Calculated properties

r²SCAN+rVV10 gives Hg<sub>4</sub>SiO<sub>4</sub> (P-42<sub>1</sub>c, No. 114) a calculated band gap E<sub>g</sub> of 1.91 eV.

DFT-r2SCAN gives TiTaN<sub>2</sub> (R-3m, No. 166) a magnetization M of 0.00 μ_B/atom.

DFT-r2SCAN gives SrLaFeTiSiN3 (P4/nmm) (remark: the magnetic order is undecided) a largest site-resolved magnetic moment of 2.24 μB, a μ_0M_s of 0.19 T, a spin polarization ratio at the Fermi energy (absolute value) of 50 % and an energy advantage of parallel spin alignment over the best alternative arrangement of 0.0 meV per magnetic atom.

DD-r²SCANH with spin-orbit coupling predicts that chalcopyrite cadmium silicon arsenide has a difference between the lowest direct and fundamental band gaps (E<sub>dir</sub> − E<sub>g</sub>) in DD-r2SCANH of 0.00 eV.

DFT-r2SCAN gives CrTh<sub>2</sub>N<sub>3</sub> (Immm, No. 71) a cell volume per atom of 14.6 Å^3/atom.

DFT-r2SCAN predicts that BeB<sub>2</sub>O<sub>4</sub> (I-42d, No. 122) has an enthalpy of formation of -2.58 eV/atom.

DFT-r2SCAN predicts that the (111) surface of Ti2VGa (P4/mmm) has a work function of 4.40 eV.

DFT-r2SCAN gives MnGa<sub>3</sub> (P4<sub>2</sub>/mnm, No. 136) a K<sub>0</sub> of 81 GPa.